hexagonal SiC (4H, P6₃mc) with 3.0×10²¹ Ti atoms/cm³ occupying 6.25% of the Si positions, r2SCAN cell dimensions of the dopant-free crystal, periodic neutral dopants, k site 4-fold coordinated by C, local point group 3m, spin-orbit effects excluded by HSE06 on r²SCAN geometries (remark: not checked against measurements; another form is close in energy, and other methods may prefer it) → impurity potential seen by electrons 0.00 eV from E$_{C}$ at a crystal momentum transfer of 1.18 Å⁻¹ (rms matrix element × V$_{cell}$) 20 eV Å³
diamond (Fd-3m structure) in which silicon substitutes for 1.56% of the carbon atoms (2.8×10²¹ impurities per cubic centimeter), neutral dopants on a regular lattice, r2SCAN cell of the dopant-free crystal, SOC off by TASK on r²SCAN geometries (remark: not checked against measurements) → impurity potential seen by electrons 0.00 eV from E$_{C}$ at a crystal momentum transfer of 0.88 Å⁻¹ (rms matrix element × V$_{cell}$) 24 eV Å³
Si3Ge (P-4m2) with Sb on 1.56% of the Ge sites (1.9×10²⁰ cm⁻³), ordered alloy, periodic array of neutral dopants, at the undoped r2SCAN lattice, no spin-orbit coupling by TASK on r²SCAN geometries (remark: not checked against measurements) → impurity potential seen by electrons 0.20 eV from E$_{C}$ at a crystal momentum transfer of 0.40 Å⁻¹ (rms matrix element × V$_{cell}$) 54 eV Å³
InGaZnO4 (R3m) with Lu on 11.1% of the Zn sites (1.4×10²¹ cm⁻³), crystal with Ga and Zn in separate layers, periodic array of neutral dopants, at the undoped r2SCAN lattice, no spin-orbit coupling by HSE06 on r²SCAN geometries (remark: not checked against measurements) → impurity potential seen by electrons 1.51 eV from E$_{C}$ at a crystal momentum transfer of 0.73 Å⁻¹ (rms matrix element × V$_{cell}$) 2 eV Å³